compound; symmetry; case; functional; result
Cd2SeS; P-4m2; -; HSE06; volume per atom 27.2 Å³/atom
Cl9 In2 Ta3; C2/m; (0 1 0) slab; r2SCAN; surface energy per unit area 0.12 J m⁻²
Y2NiMnO6 (YNMO); P21/c; (1 1 -3) slab; r2SCAN+U; surface energy per unit area 1.57 J m⁻²
La5Pt2; C2/c; (100) surface; r2SCAN; vacuum work function 2.53 eV